Computed values

Formula & Case & Theory & Calculated VBM–CBM gap [eV] \\
\hline
Mo2SeS3 & sheet, +0.8% biaxial strain in its plane & HSE03 & 2.1 \\